First-principles data

Zr4IrSi in No. 124 by r2SCAN meta-GGA -> first-neighbor distance r(Ir–Ir) 2.77 angstrom, first-neighbor distance r(Si–Si) 2.77 angstrom, first-neighbor distance r(Zr–Ir) 2.81 angstrom
Zr4Ru2Rh in No. 166 by r2SCAN meta-GGA -> real relative permittivity (n² − k²) at 633 nm 0.88, Im(ε) at 633 nm 20
La2Pd3PtSb4 in No. 115 by r2SCAN meta-GGA -> imaginary part of the interband dielectric function at 0.5 eV 60, imaginary part of the interband dielectric function at 0.75 eV 48, imaginary part of the interband dielectric function at 1 eV 28, imaginary part of the interband dielectric function at 1.25 eV 17, imaginary part of the interband dielectric function at 1.5 eV 14, imaginary part of the interband dielectric function at 2 eV 17
VIrAl2 in No. 123 by r2SCAN meta-GGA -> Fermi-level DOS projected onto V 3d orbitals (per eV per V atom) 1.67, Fermi-level DOS projected onto Ir 5d orbitals (per eV per Ir atom) 0.27, Fermi-level DOS projected onto Al 3p orbitals (per eV per Al atom) 0.18